{"compound": "LaPd5", "space_group": "P6/mmm", "method": "SCAN", "density of states within about 0.2 eV of the Fermi level [states/eV per atom]": 0.789}
{"compound": "CoNbO4", "space_group": "Cmmm", "system": "at 5 GPa", "method": "GGA-PBEsol", "density of states within about 0.2 eV of the Fermi level [states/eV per atom]": 0.359}
{"compound": "C2Si3", "space_group": "C2/m", "method": "r²SCAN", "density of states within about 0.2 eV of the Fermi level [states/eV per atom]": 0.116}
{"compound": "L11 NiCu", "method": "GGA-PBEsol", "remark": "doubtful", "density of states within about 0.2 eV of the Fermi level [states/eV per atom]": 0.846, "spin polarisation near the Fermi level [%]": -25.72}
{"compound": "SnZnO2", "space_group": "P-6m2", "method": "revPBE", "density of states within about 0.2 eV of the Fermi level [states/eV per atom]": 0.186, "mean Fermi velocity [10⁵ m/s]": 5.159}
{"compound": "copper zinc silicon selenide", "space_group": "P-3m1", "method": "DFT-LDA", "remark": "doubtful", "density of states within about 0.2 eV of the Fermi level [states/eV per atom]": 0.440}
{"compound": "Si3Ge2Sn", "space_group": "P3m1", "method": "GGA-PBEsol", "density of states within about 0.2 eV of the Fermi level [states/eV per atom]": 0.066}
{"compound": "GeSi2C2Sn", "space_group": "P3m1", "method": "GGA-PBE", "density of states within about 0.2 eV of the Fermi level [states/eV per atom]": 0.128}